rhombohedral phosphorus trifluoride (PF<sub>3</sub>) in R3m / HSE06+D3 / heat of formation -2.42 eV per atom
Hf4Al4C7 in P-3m1 / r2SCAN / heat of formation -0.68 eV per atom
orthorhombic AsGa<sub>2</sub>Ir<sub>3</sub>Li<sub>3</sub>ScTa<sub>2</sub> in Imm2 / HSE06 / heat of formation -0.77 eV per atom
rhombohedral CaLa<sub>2</sub>S<sub>2</sub>Si<sub>2</sub> in R-3m / r2SCAN / heat of formation -1.72 eV per atom
HfTiCuGa2Al3 in Pmm2 / PBEsol / heat of formation -0.43 eV per atom
MgSn2S4 in Fd-3m / r2SCAN / heat of formation -0.68 eV per atom
Zr7MnCo12ZnInSn6 in F-43m / r2SCAN / heat of formation -0.32 eV per atom
trigonal C<sub>7</sub>Nb<sub>3</sub>Ta<sub>10</sub>Ti in P3 / r2SCAN / heat of formation -0.68 eV per atom
orthorhombic BaO<sub>3</sub>Zn<sub>2</sub> in Immm / r2SCAN / heat of formation -2.03 eV per atom
tetragonal Al<sub>38</sub>CdSb<sub>40</sub>Ti in P-42m / r²SCAN+rVV10 / heat of formation -0.21 eV per atom
chalcopyrite zinc silicon phosphide in I-42d / r2SCAN / heat of formation -0.40 eV per atom [experiment: formation enthalpy -123.9 kJ/mol]
tetragonal CCuY in P4<sub>2</sub>/mmc / MS2 / heat of formation -0.15 eV per atom